Computed values

## InAs (100) [F$\bar{4}$3m]/MgGeAs$_2$ (001) [I$\bar{4}$2d] interface
r2SCAN+rVV10 with dielectric-dependent hybrid r2SCAN band edges results
remark: not checked against measurements
valence offset (film less substrate): 0.28 eV

## PbS (100) [Fm$\bar{3}$m] deposited on SiC$_2$N$_4$ (100) [Pn$\bar{3}$m]
r2SCAN+rVV10 results
work of separation: 0.16 J/m²
shortest distance across: 3.24 Å
interface dipole: 0.21 eV

## intermetallic Ti$_6$InGa$_2$ [P4$_2$/mnm]
DFT-r2SCAN results
electrons outside the atoms per formula unit: 0.13

## zinc beryllium telluride (ZnBe$_3$Te$_4$) [P$\bar{4}$3m], beryllium self-interstitial (Be$_{i}$), in the growth that favours it most
r2SCAN with HSE06 band edges results
remark: further charges may be stable
formation energy with Fermi level in mid gap: 3.00 eV

## Cu3CrS4 [I-42m]
r2SCAN with spin–orbit coupling results
magnetic anisotropy constant: 0.045 MJ/m³
magnetic anisotropy energy: 0.039 meV per magnetic atom

## FeCoPt3 [P21/m]
DFT-r2SCAN results
field gradient's asymmetry (Fe): 0.94

## AgMgGaTe3 [Cm]
r2SCAN+rVV10 results
rms displacement along one axis at 0 K (Ag): 0.054 Å
rms displacement along one axis at 0 K (Mg): 0.064 Å
rms displacement along one axis at 0 K (Ga): 0.048 Å
rms displacement along one axis at 0 K (Te): 0.043 Å

## intermetallic Co$_5$Ir [Cmmm]
r2SCAN with spin–orbit coupling results
magnetic anisotropy constant: 4.59 MJ/m³
magnetic anisotropy energy: 0.40 meV per magnetic atom
magnetic anisotropy field: 6.6 T
magnetic hardness parameter: 1.36
bound on the energy product: 616 kJ/m³